Simulation summary

We ran r²SCAN on cubic Sr2Ru2O7 in #227 and found that its largest atomic moment is 1.43 μB, its magnetisation is 0.01 T, its size of the spin polarisation at Fermi level is 61 % and its lead of parallel spins over the best other order is -93 meV per magnetic atom.

When tetragonal Nb10Mo2Sb4H in #115 is calculated with r²SCAN, the magnetic moment is 0.00 μB per atom.

We ran r2SCAN+D4 on 1T'''-MoS2 in P31m and found that its magnetic moment is 0.00 μB per atom.

When trigonal NiIn4C2 in #147 is calculated with r2SCAN+rVV10, the volume is 18.8 Å³ per atom.

We ran r²SCAN on a (10-11) slab of hexagonal Cs3AgO in #194 and found that its surface energy is 0.17 J/m².

We ran r²SCAN on CoTe2 in P-3m1 and found that its formation energy is -0.15 eV per atom. Experiment gives CoTe2 (Pnnm) a formation enthalpy of -19.5 kcal/mol, or -0.282 eV/atom (measured at 603-723 K, corrected to 298 K with estimated heat capacity change, emf cell).

We ran PBEsol+DMFT at 600 K with a fixed double counting on orthorhombic Fe7Al8 in #65 (double counting: fixed, bands: pbesol, kelvin: 600) and found that its magnetic ions' share of the states at the poorer edge of the gap by DMFT, taken as 0 if there is no gap or a wide band sets it is 0.00 %.

When Sb2B4O8(C2O4) in C2/c is calculated with r2SCAN+rVV10, the volume is 12.8 Å³ per atom.

We ran r2SCAN+rVV10 on cubic Sb2Si3S6 in #217 and found that its magnetic moment is 0.00 μB per atom.

We ran r²SCAN on hexagonal SrAg5Bi3 in #183 and found that its computed band gap is 0.00 eV.

We ran r2SCAN+U on monoclinic BiFe10O16 in #12 and found that its computed band gap is 0.62 eV.

We ran r²SCAN on orthorhombic SrCa2BiN3 in #65 and found that its magnetic moment is 0.00 μB per atom.

We ran r²SCAN on a (0001) slab of trigonal Ni9Sn in #164 and found that its work function is 4.64 eV.

When Mo3CoP4 in R-3m is calculated with r2SCAN+rVV10, the density is 6.85 g/cm³, the energy above competing phases is 267 meV/atom, the cohesive energy is 5.06 eV/atom and the states at Fermi level is 0.35 per eV per atom.

We ran r2SCAN+rVV10 on PdTa2O7 in C2/c and found that its volume is 11.3 Å³ per atom.

When tetragonal V2Fe4ZnSi in #123 is calculated with r²SCAN, the bulk modulus is 160 GPa.